Formula, System, Functional, Remark, Result
the reaction Ru(EtCp)(dmpd)* + O* → Ru(cyclo[C(CHCH3)CHCHCHCH])(dmpd)* + OH* on Ru(0001) precovered with 5.0 O per nm², "1.59 nm² cell, dmpd: 2,4-dimethylpentadienyl", harmonic transition-state theory on rev-vdW-DF2, "this method missed its lab check on clean surfaces' barriers; no saddle, and the path may rise further; may be too fast, as any rise to the separated fragments isn't counted", "log10 k_fwd (s⁻¹ per site, unit coverages) at 200 °C -0.5; log10 k_fwd (s⁻¹ per site, unit coverages) at 300 °C 1.8; log10 k_fwd (s⁻¹ per site, unit coverages) at 400 °C 3.4"
"O-transfer step from adsorbed CHCO to the Mo(321) surface, CHCO* → CHC* + O*", -, harmonic transition-state theory on r2SCAN+rVV10//rev-vdW-DF2, the same calculation in rev-vdW-DF2 missed its lab check on barriers, "base-10 logarithm of the forward reaction rate constant in s⁻¹ at 200 °C 9.9; base-10 logarithm of the forward reaction rate constant in s⁻¹ at 300 °C 10.5; base-10 logarithm of the forward reaction rate constant in s⁻¹ at 400 °C 10.9; log10(k_rev/s⁻¹) at 300 °C, per site at unit coverages -6.0"